AlH2(dmap) adsorbed on Al/Cu-terminated θ-CuAl2(101) (dmap: 1-dimethylamino-2-propoxide) was studied in detailed balance with unit sticking on rev-vdW-DF2 (remark: this method missed its lab check on binding energies; a bond is so stretched that an adsorbate may be little more than its pieces), where its log10 of the desorption rate constant in s⁻¹ (200 °C) equals 0.1, its log10 of the desorption rate constant in s⁻¹ (300 °C) equals 3.3 and its log10 of the desorption rate constant in s⁻¹ (400 °C) equals 5.4. Within detailed balance with unit sticking on rev-vdW-DF2, CH3NHCH2CH2N(CH3)CH3 adsorbed on the Al-terminated NiAl(100) surface (remark: this method missed its lab check on binding energies) is found to have a log10 of the desorption rate constant in s⁻¹ (200 °C) of -1.3, a log10 of the desorption rate constant in s⁻¹ (300 °C) of 2.4 and a log10 of the desorption rate constant in s⁻¹ (400 °C) of 4.9. Co/Si-terminated CoSi2(110) with adsorbed SiClF3 was studied in detailed balance with unit sticking on r²SCAN+rVV10//rev-vdW-DF2 (remark: the same calculation in rev-vdW-DF2 missed its lab check on binding energies), where its log10 of the desorption rate constant in s⁻¹ (200 °C) equals 12.2, its log10 of the desorption rate constant in s⁻¹ (300 °C) equals 12.7 and its log10 of the desorption rate constant in s⁻¹ (400 °C) equals 13.0. Within detailed balance with unit sticking on optB88-vdW//rev-vdW-DF2, Ni(PF3)4 adsorbed on the Al-terminated Ni2Al3(10-11) surface (remark: the same calculation in rev-vdW-DF2 missed its lab check on binding energies) is found to have a log10 of the desorption rate constant in s⁻¹ (200 °C) of 10.3, a log10 of the desorption rate constant in s⁻¹ (300 °C) of 11.4 and a log10 of the desorption rate constant in s⁻¹ (400 °C) of 12.1. Rh(MeCp)(chd) adsorbed on Rh(100) (chd: 1,3-cyclohexadiene) was studied in detailed balance with unit sticking on r²SCAN+rVV10//rev-vdW-DF2 (remark: the same calculation in rev-vdW-DF2 missed its lab check on binding energies; an adsorbed state has a lower form, perhaps behind a barrier), where its log10 of the desorption rate constant in s⁻¹ (200 °C) equals -6.0, its log10 of the desorption rate constant in s⁻¹ (300 °C) equals -2.0 and its log10 of the desorption rate constant in s⁻¹ (400 °C) equals 0.8.